{"formula": "wurtzite Zn0.67Mg0.33O with Al on 4.17% of the cation sites and compensating vacancies on 2.08% of the cation sites", "case": "stress-free, one quasi-random Zn29Mg16Al2O48 cell, uniform polarization reversal through the layered hexagonal structure", "xc": "r2SCAN+rVV10", "spontaneous polarisation along c, taken as half the switched charge [μC/cm²]": 82.0, "mean anion travel with respect to the cation sublattice [Å]": 1.186, "mean effective charge of an anion over its switching displacement [e]": -2.01}
{"formula": "wurtzite AlN with Y on 8.33% of the cation sites", "case": "(0001) film at +3% biaxial strain, one quasi-random Al44Y4N48 cell, uniform polarization reversal through the layered hexagonal structure", "xc": "DFT-r2SCAN", "spontaneous polarisation along c, taken as half the switched charge [μC/cm²]": 112.1}